Computed values

Calculations on BBa₂Be₂C₆KO₁₈ in C2, no. 5 with HSE06 hybrid DFT yield a magnetic moment of 0.0 μB per atom.